| Crystal | Space group | Theory | Result |
|---|---|---|---|
| AgSiSr | I-4m2 | DFT (r2SCAN) | a 4.452 Å; length of lattice vector c 15.21 Å |
| CdZnSeTe | Pmn21 | DFT (r2SCAN) | a 4.289 Å; lattice constant b 8.769 Å; length of lattice vector c 6.041 Å |